With r2SCAN+rVV10, we obtain for BeTe₂Zn (I-42d) an average volume per atom of 25.1 Å³ per atom.